{"formula": "PbIn₂S₂Te₂", "sg": "R3m, no. 160", "xc": "vdW-DF3-opt2", "formation energy from the elements [eV per atom]": -0.41}